Within r2SCAN, ordered In0.75Al0.25N (Cm) is found to have a largest Pockels coefficient of 3.70 pm/V, a largest n3r of 64.9 pm/V and a largest n3r over the permittivity along the field of 5.51 pm/V. Within r2SCAN, NaSm3SiS7 (P6_3) is found to have a largest Pockels coefficient of 1.48 pm/V, a largest n3r of 23.8 pm/V and a largest n3r over the permittivity along the field of 1.33 pm/V.